Formula; Symmetry; System; Theory; Remark; Result
Zr4RhGa (100) surface; No. 97; thickness t = 9.9 Å; r2SCAN+D3(BJ)+SOC; doubtful: it includes the strain energy of another functional's geometry; surface formation energy 2.27 J/m²
ZnAl2SiAs4; I-42m; -; rVV10; -; "reciprocal of the direction-averaged inverse hole effective mass 0.176 m_0; VRH shear modulus G 40.07 GPa; Young's modulus E in the Hill approximation 99.73 GPa; elastic constant C11 101.9 GPa; elastic constant C12 45.70 GPa; elastic constant C13 47.22 GPa"
Ba4PtPd2; No. 122; Al-on-Pt substitution (Al(Pt)), 1 of 4 replaced; r2SCAN meta-GGA; -; "length of lattice vector a 9.841 Å; lattice parameter c 9.806 Å; mean dopant–neighbour distance over the 8 closest atoms 3.504 Å; volume change per atom 2.050 %"
Sc10Ga3As3; No. 189; Si-on-Ga substitution (Si(Ga)), 1 of 6 replaced; HSE06 hybrid DFT; -; DOS near E_F (about ±0.4 eV) 0.438 states/eV per atom
TlGaF6; No. 148; Zn-on-Ga substitution (Zn(Ga)), 1 of 4 replaced; MACE-MPA-0+D3(BJ) (machine-learned potential); -; energy of substitution 3.35 eV
Co3Ga; -; (100)-oriented film, thickness ~7 Å, In replacing the outermost Ga atoms; r2SCAN meta-GGA; -; work function 4.43 eV
UPt; Cmcm; -; PBEsol+SOC; doubtful: differences from other cells or methods may come from unequal k-meshes, smearings or other settings; largest single-atom μ_orb (magnitude) 0.352 Bohr magnetons
Ti3VCN3 (11-20) surface; No. 160; thickness t = 7.4 Å; HSEsol; doubtful: it includes the strain energy of another functional's geometry; surface formation energy 3.13 J/m²